PBEsol on r²SCAN geometries gives a Sb_Ir center in tetragonal IrO2 (P4_2/mnm) (remark: not checked against measurements) a heat of solution of antimony (references: bulk Sb and bulk Ir) of -1.04 eV.

ωB97M-V//r²SCAN+rVV10 predicts that the ligand transfer F* + HCl → Cl* + HF, which hands Cl to a top Zn atom (originally bonded to 4 F and 1 O) on fluorine-passivated wurtzite ZnO(10-10) with 11.9 fluorine atoms per nm² (surface area of 1.34 nm² per cell) (remark: not checked against measurements; the surface is metastable, as it has a lower form) has an energy of the deepest minimum found relative to the separated reactants of -1.01 eV and a ΔE (most strongly bound state found → separated products) of 0.48 eV.

r2SCAN predicts that an In atom (bonded to 5 O; 3.10 Å from the defect) at an O vacancy with one H 4.0 Å away (charge -1; as H on metal; the missing O was bonded to 4 In; the metals nearest to the vacant site are In at 1.7 Å, In at 1.9 Å, In at 2.0 Å, Zn at 3.7 Å and Ga at 3.8 Å) in amorphous In-Ga-Zn oxide (In:Ga:Zn = 4:1:1) (remark: such values missed their lab check, which had only other elements; a learned potential made the glass; metals trap two of the electrons, and in HSE06 such forms are almost never as stable as charge +1) has a ¹¹⁵In C_Q of 133 MHz and a quadrupole asymmetry parameter η of 0.44.

LDA + Kubo-Greenwood on PBEsol geometries gives carbon atoms inserted at random interstitial positions in tetragonal Al3Zr (I4/mmm) (D0₂₃-type, 5.8 for every 100 host lattice sites, no phonons, directionally averaged) (remark: not checked against measurements) a ρ_0 of 43.1 micro-ohm cm and a ratio of residual resistivity ρ_0 to defect content of 7.5 μΩ cm per % of sites.

r2SCAN predicts that an O atom (bonded to 4 In at 2.16 to 2.24 Å) in amorphous mixed oxide of indium, gallium and zinc in the atomic proportions 3:2:1 (melt-quench model no. 7, without defects) (remark: such values missed their lab check; a learned potential made the glass) has a nuclear quadrupole coupling constant C_Q of ¹⁷O of 1.14 MHz and a quadrupole asymmetry parameter η of 0.08.

HSE06 gives interstitial C near the interface of Al2O3 on 4H-SiC(0001) (2.8 Å into the amorphous Al2O3 from interface 1, the Si face, (0001), of 4H-SiC against Al2O3, bonded to 1 Al + 2 O at charge +2, bonded to 2 Al + 1 H + 1 O at charge -2) (remark: one site in one model; its rebonding leaves an atom further out short of a bond; the defect moves or rebonds away from this site) a net spin moment, q = -2 of 0.00 μ_B, a length of the shortest bond formed by the C atom, with H, charge state -2 of 1.107 angstrom and a Q(C) from IAO analysis, charge state -2 of -0.65 e.

ωB97M-V//r²SCAN+rVV10 gives the ligand transfer F* + NbCl5 → Cl* + NbFCl4, which hands Cl to a top Ga atom (originally bonded to 3 F and 2 O) on F-terminated β-Ga2O3(010) (11.6 F/nm²) (surface area of 1.37 nm² per cell) (remark: not checked against measurements; the ligand ends on another atom; the surface is metastable, as it has a lower form) a ΔE (most strongly bound state found → separated products) of 2.09 eV.

LAK on r²SCAN geometries predicts that an O atom (bonded to 3 Ga; 1.57 Å from the defect) at interstitial H (charge +1; as a hydroxyl; nearest metals Ga at 2.5 Å, Ga at 2.6 Å, Ga at 2.6 Å, Ga at 2.7 Å and Ga at 3.3 Å) in amorphous oxide of Ga and Zn in the atomic ratio 5:1 (remark: such values missed their lab check; a learned potential made the glass; includes a lasting rearrangement of the glass) has a nuclear quadrupole coupling constant C_Q of ¹⁷O of -2.91 MHz.

HSE06 ΔSCF on r²SCAN geometries predicts that an O atom (neighbours Zn at 1.97 Å (which has 4 O), In at 2.23 Å (5 O), In at 2.27 Å (5 O), In at 2.33 Å (6 O); 2.8 Å from the defect) at interstitial H (charge -1; as H on metal; nearest metals In at 1.7 Å, In at 1.8 Å, In at 2.7 Å, Zn at 3.4 Å and Zn at 3.6 Å) in amorphous oxide of In and Zn in the atomic ratio 5:1 (remark: not checked against measurements; a learned potential made the glass; usually not the lowest form at this charge; without the cell's charged background, about 0.2 eV higher per unit of positive charge) has an oxygen 1s core-level binding energy minus its mean value in the film without defects of -0.47 eV.

r2SCAN predicts that the (N_S + Ta_W) complex in 2H-WS2 (P6_3/mmc) (2H polytype, at the measured lattice, charge -1, Cs symmetry, local vibrational mode: the 2nd highest of 4, mainly a stretch of Ta-N) has a fraction of the mode's kinetic energy localized on the defect's N atom of 0.95, a squared amplitude of the normalized mass-weighted eigenvector on a Ta atom 2.03 Å from the defect N of 0.02 and an inclination to the c axis of the motion of the nitrogen atom in the defect of 66 degrees.

ωB97M-V/C-PCM//B3LYP-D4 predicts that the aqueous oxidation of the Si-H bond of SiH-H on an edge of a ten-atom cage cut from silicon and capped with H, as on a (100) face (a cluster model of silicon) by peracetic acid with HF (3 more explicit waters, c(etchant) = 1 mol/L, etchant preassembled, oxidation in one step) (remark: this method missed its lab check) has a ΔG‡(25 °C, largest rise from reactants or any earlier minimum) of 143.4 kJ/mol and a log10 of the Eyring rate constant per bond (s⁻¹) at 25 °C and 1 M preassociated etchant of -12.3.

r²SCAN ΔSCF on HSE06+D3(BJ) geometries predicts that an O atom (bonded to 3 Hf at 2.02 to 2.13 Å; 1.8 Å from the defect's centre; 3.3 Å into the amorphous HfO2 from the interface) at an O vacancy (charge +2; 4.2 Å into the amorphous HfO2 from the interface) in a stack of amorphous HfO2 on monolayer WS2 (remark: atoms' shifts narrowly missed their lab check; one small model of the interface) has a defect-induced shift in the O 1s binding energy of the same atom of 1.11 eV.

HSE06 predicts that the (N_O + V_Zn) complex in monoclinic InGaZnO4 (P2/m) (ordered cation sublattice, O site of 3 In, 1 Zn neighbours (average 2.12 Å), on e⁻ capture the O site of 2 Ga, 2 Zn neighbours (average 1.99 Å), net spin 0 μB in the +3 state and 1 μB in the +2 state) (remark: it has rearranged away from the named sites; the same atoms are lower as another defect; such energies were too low in their lab check) has a vertical electron photoionization energy of the defect in charge state +2 of 2.82 eV and a vertical PL energy, valence band hole captured by the defect at q = +2 of 0.20 eV.

r²SCAN molecular dynamics predicts that the recoil ejection of HfF from the surface of hydroxylated monoclinic HfO2(-111) surface (terminal OH 2.3 nm⁻², bridging OH 2.3 nm⁻²) after OH-to-F substitution of 3.1 nm⁻² (collective outward surface-normal recoil of 22.49 eV on HfF with its co-shared ligands, 6 Hf-O and 1 F-Hf substrate bonds, Hf 2.66 Å below the highest atom, 1.31 nm² cell, 0 K, one trajectory, ejecta = kicked atoms and ligands that came along, less those that separated) (remark: may be off, as the trajectory didn't conserve energy well) has a μ of the departing fragment within its integration spheres at 259.3 fs of 0.03 μ_B.

r²SCAN+rVV10 predicts that an isolated slab of 4 cation layers cleaved from bulk brookite TiO2 parallel to (111) (indices for (a, b, c) = (9.2, 5.4, 5.1) Å, 4 H2O(ads) per 74 Å² on each side) (remark: not checked against measurements; these methods wrongly put other TiO2 phases below rutile) has an E − E(bulk P42/mnm rutile + free H2O) at 0 K of 2.3 meV per cation and a bulk energy of the corresponding polymorph with respect to rutile (P42/mnm) of -15.8 meV per cation.

PBEsol gives the band of the O-H stretch of hydrogen-bonded OH bonded to Si (the 3rd highest in wavenumber of 3 such; one mode per cell) at the reacting site after the step O-H* + SiMe3(OEt) → O-SiMe2(OEt)* + CH4 on amorphous SiO2 with 4.1 OH per nm² (1.5 nm² cell) (remark: one small patch, and a learned potential made the glass; the product may have lower forms) an average length of the bonds undergoing the stretching vibration of 1.017 angstrom.

r2SCAN gives Pd at the coincidence interface of Mo(110) with bcc Ta(110) (most stable site, one solute atom per 0.63 nm², matched at 9:8 surface cells, rotated by 19.5°, Ta strained by 1.1% and 1.1%) (remark: an idealized interface, with no sites tried inside the Ta; an atom of the conductor has entered the other material) a nearest Ta neighbour distance from the Pd solute of 2.67 angstrom, a nearest Mo neighbour distance from the Pd solute of 2.72 angstrom, a QTAIM charge of the Pd solute of -1.27 e and a Pd solute Voronoi volume of 16.7 Å³.

RPBE ΔSCF on r²SCAN+rVV10 geometries predicts that a Cl atom (bonded to Ta, and to Al of the surface; Cl-Ta 2.46 Å, Cl-surface Al 2.59 Å) of intact adsorbed TaCl5 on bare Al(111) (coverage 0.91 per nm²) (remark: not checked against measurements) has a ΔE_B(Cl 2p3/2) + Φ(adsorbate-free surface), relative to the average over 5 Cl bonded to Ta in gaseous TaCl5 of -3.47 eV.

r2SCAN gives Sn_i in amorphous MoN (initial guess: largest voids, structure relaxed, mean across sites) (remark: a learned potential made the glass) a net Bader charge on Sn at the saddle point of the lowest-barrier jump of 0.78 e, a Bader atomic volume of Sn at the saddle point of the lowest-barrier jump of 17.8 Å³, a Sn magmom at the transition state of the easiest hop of 0 μ_B and a first-neighbor distance of Sn at the saddle of the hop with the lowest activation energy of 2.17 angstrom.

r²SCAN + one-dimensional multiphonon theory with HSE06 coupling predicts that a Li_Al center in alpha-Al2O3 (μ_tot(q = +1) = 1 μB, μ_tot(q = 0) = 0 μB) (remark: the spin is unsure; from an extrapolated curve; such values missed their lab check badly, and real capture can be far faster) has a hole-capture cross section of the 0 charge state at room temperature, direct multiphonon process of 6.4e-17 cm².

r²SCAN ΔSCF on HSE06 geometries gives an added As atom (bonded to 1 N at 1.81 Å, 1 O at 1.90 Å and 1 Si at 2.51 Å; at the interface) at a Si dangling bond (backed by two N and one O) with As in place of the Si (charge -2; at the interface) in a stack of SiO2 on the Si3N4 substrate (remark: atoms' shifts narrowly missed their lab check; one small model of the interface) an As 3d binding energy measured from the amorphous Si3N4 valence-band maximum minus that of gaseous AsH3 measured from the vacuum level of -9.34 eV.

HSE06 on r²SCAN geometries predicts that a Ga atom (with a share of the trapped electrons; neighbours O at 1.91, 1.92 and 1.96 Å; nearest metal In at 2.80 Å; 1.59 Å from the defect) at an O vacancy with one H 3.3 Å away (charge -1; as H on metal; the missing O was bonded to 2 Ga and 1 Zn; the metals nearest to the vacant site are Ga at 1.6 Å, In at 2.0 Å, Ga at 2.2 Å, Zn at 3.3 Å and In at 3.7 Å) in amorphous In-Ga-Zn oxide (In:Ga:Zn = 10:1:1) (remark: such values missed their lab check; a learned potential made the glass; it may ionize in a larger cell; metals trap two of the electrons, and in HSE06 such forms are almost never as stable as charge +1; includes a lasting rearrangement of the glass) has a gallium-71 quadrupolar coupling C_Q of -18.9 MHz and a quadrupole asymmetry parameter η of 0.81.

r²SCAN-D4/SMD//B3LYP-D4 gives the cleavage of the Si–O bond in the Ti silicate model cluster Si(OH)3-OTi(OH)3 by aqueous HF2⁻ (1 M etchant, 3 more waters treated explicitly, associative channel) (remark: this method missed its lab check; includes the metal's uptake of water; the metal may hold too few waters; forms with a further bridge, which can be much lower, were left out) a reactant-complex free energy at 25 °C, referenced to the free reactants of -23.1 kJ/mol, a Gibbs free energy of the first transition state (Si-F bond formation) relative to the separated reactants at 25 °C of 16.6 kJ/mol, a Gibbs free energy of the intermediate (adduct) relative to the separated reactants at 25 °C of -8.3 kJ/mol and a Gibbs free energy of TS2 (Si–O bond cleavage) relative to the separated reactants at 25 °C of 15.2 kJ/mol.

HSE06 gives the (Pt_Si + Na_i) complex in Si (charge 0, spin 1/2, about C1 symmetry, nucleus: Na with 9 Si at 2.51 to 2.83 Å and 1 Pt at 2.67 Å, part of the defect, 2.67 Å from the atom with the most spin) (remark: the ground state is unsure) a C_Q(²³Na) of -0.76 MHz, a η of 0.79 and a net spin within the atom's Voronoi cell of 0.008 electrons.

optB86b-vdW on r²SCAN geometries gives Ga diffusing by the vacancy mechanism in cubic HfN (Fm-3m) (substituting for Hf, as a complex with a vacant Hf site) (remark: not checked against measurements) a solute–vacancy binding energy (positive = attractive) of 0.22 eV.

RPBE gives Al diffusion along the coincidence interface of Cu(111) with Ta-terminated trigonal Ta2N(0001) (matched at 13:9 surface cells, rotated by 13.9°, Ta2N strained by -1.2% and -1.2%) (remark: the same calculation in r2SCAN missed its lab check; an idealized interface) an Al_Cu–V_Cu pair migration barrier along [-101] of 1.03 eV and an Al_Cu–V_Cu pair migration barrier along [1-21] of 1.03 eV.

PBEsol on HSE06 geometries predicts that the (O_As + Sn_Ga) complex in GaAs (charge +1, spin 1/2, about C3v symmetry, nucleus: As with 4 Ga at 2.45 to 2.46 Å, 6.26 Å from the atom with the most spin, mean of 3 alike) (remark: this charge is never the stable one) has a ⁷⁵As nuclear quadrupole coupling constant of 7.25 MHz and a net spin within the atom's Voronoi cell of 0.022 electrons.

PBEsol on r²SCAN geometries gives K on Au's site in AuAl2 (Fm-3m) (rich limits set by the pure elements or spontaneous vacancies, ignoring other compounds) (remark: not checked against measurements) a heat of solution of bulk potassium at the Au-rich limit of 5.29 eV and a heat of solution of bulk potassium at the Al-rich limit of 3.93 eV.

r²SCAN+rVV10 predicts that a loss peak (mostly the umbrella of CH3 bonded to C) in the infrared difference spectrum (after less before, reacting groups only, field normal to the surface, 20 cm-1 line width) of the step ZnEt* → Zn* + Et* (earlier: ZnEt2 dissociates at its bond to Et) on bare Ru(0001) (1.0 nm² cell) (remark: such values missed their lab check in r2SCAN+rVV10; the product may have lower forms) has a harmonic wavenumber of 1392 cm^-1.

HSE06 gives the (Sn_Ga + F_i) complex in GaN (charge +1, spin 1/2, about C1 symmetry, nucleus: Ga with 4 N at 1.95 to 1.96 Å, 2.68 Å from the atom with the most spin) (remark: the isotropic part lacks core polarization) a ⁶⁹Ga A-tensor eigenvalue of least magnitude of -26.5 MHz, a middle principal value of A(⁶⁹Ga) by magnitude of -28.2 MHz and a gallium-69 hyperfine parameter along the principal axis of strongest coupling of -29.3 MHz.

rev-vdW-DF2 predicts that CHOH adsorbed on the Rh(111) surface precovered with 3.0 × 10^14 PF3/cm² (in-plane cell area 1.01 nm²) (remark: this method missed its lab check on clean surfaces; an adsorbed state may be short-lived) has a formation energy relative to CH4(g), H2O(g) and H2(g) of 1.14 eV and a change in adsorbate binding energy from the clean surface (positive = weakened, negative = strengthened) of -0.07 eV.

HSE06 gives a Ga_Zr center in monoclinic ZrO2 (P2_1/c) (charge 0, spin 1/2, about C1 symmetry, nucleus: O with 1 Ga at 2.16 Å and 2 Zr at 2.28 to 2.29 Å, with the most spin) (remark: a lower, rearranged state exists) a ¹⁷O principal hyperfine coupling constant (smallest in magnitude) of 80.2 MHz, an oxygen-17 hyperfine interaction tensor eigenvalue with the middle absolute value of 82.3 MHz, a ¹⁷O A-tensor eigenvalue of largest magnitude of -307 MHz and a core contribution to the ¹⁷O Fermi contact term of 111 MHz.